Crystal & Case & Theory & Remark & Thermochemical threshold at 0 K [eV] \\
\hline
the gas-phase dissociative electron attachment e⁻ + MoF6 → MoF5 + F⁻ & - & CCSD(T)//ωB97X-D3(BJ) & not checked against measurements; some of this molecule's thresholds have a large triples correction & 0.36 \\
gas-phase dissociative electron attachment e⁻ + HNEtMe → CH3NHCHCH3 + H⁻ & parent molecule: ethylmethylamine & ωB97M-V//ωB97X-D3(BJ) & not checked against measurements & 3.05 \\
gas-phase dissociative electron attachment e⁻ + SiF3(OiPr) → SiF2(OiPr) + F⁻ & - & PBE0-D3(BJ)//ωB97X-D3(BJ) & not checked against measurements & 3.55 \\
gas-phase dissociative electron attachment e⁻ + GaH2(NMe2) → GaH(NMe2) + H⁻ & - & PBE0-D3(BJ)//ωB97X-D3(BJ) & not checked against measurements & 2.76 \\
gas-phase DEA reaction SiClBr2 + e⁻ → SiBr2 + Cl⁻ & - & ωB97M-V//ωB97X-D3(BJ) & not checked against measurements & -0.83 \\
H-loss channel forming TiHCl⁻ in DEA to gaseous TiH2Cl & - & ωB97M-V//ωB97X-D3(BJ) & not checked against measurements; a ground state's spin is unsure & 1.58 \\
the gas-phase ion-pair formation e⁻ + AlF3(py) → AlF2(py)⁺ + F⁻ + e⁻ & py: pyridine & PBE0-D3(BJ)//ωB97X-D3(BJ) & not checked against measurements & 9.31 \\
gas-phase electron-impact dissociative ionization Ag(NH3) + e⁻ → Ag⁺ + NH3 + 2e⁻ & - & CCSD(T)//ωB97X-D3(BJ) & not checked against measurements & 7.79 \\
the gas-phase dissociative electron attachment e⁻ + SeBr(NH2) → Se(NH2)⁻ + Br & - & CCSD(T)//ωB97X-D3(BJ) & not checked against measurements & 0.66 \\
gas-phase dissociative ionization e⁻ + GaH2(NEtMe) → GaH(NEtMe) + H⁺ + 2 e⁻ & - & ωB97M-V//ωB97X-D3(BJ) & not checked against measurements & 16.93 \\
gas-phase dissociative ionization e⁻ + WCp(CO)(NO) → W(CO)(NO)⁺ + Cp + 2 e⁻ & - & ωB97M-V//ωB97X-D3(BJ) & not checked against measurements; the double hybrid and the other functionals disagree; a ground state's spin is unsure; spin-contaminated & 12.37 \\
gas-phase dissociative electron attachment e⁻ + BF3(PMe3) → BF2(PMe3)⁻ (as loosely held pieces) + F & - & PBE0-D3(BJ)//ωB97X-D3(BJ) & not checked against measurements & 6.58 \\